According to LAK on r2SCAN geometries, an O atom (bonded to 1 In, 1 Ga and 1 Zn at 1.96 to 2.03 Å) in amorphous InGaZnO$_4$ with a low mass density of 5.24 g cm⁻³ (undefected host, quenched structure no. 2) (remark: such values missed their lab check; a learned potential made the glass) has a ¹⁷O NMR quadrupolar coupling parameter C_Q of -3.55 MHz.